Calculated properties

KGaGe [P6_3/mmc] by BEEF-vdW → aggregate shear-wave velocity V_S 2.327 km/s, Debye temperature (elastic) 245.8 K